DFT results

crystal  case  functional  remark  work function (WF) of the surface with the adsorbed species [eV]
clean NiAl(110) surface  intact adsorbed CO2, surface coverage 1.08 nm⁻²  r²SCAN on r²SCAN+rVV10 geometries  at best metastable, as a reacted form is lower  5.17
bare Ru(0001)  reacted HfCp2Cl2 (split into C10H10ClHf (on Ru) and Cl (on Ru)), coverage 0.99 per nm²  r²SCAN on r²SCAN+rVV10 geometries  other products may be lower  3.39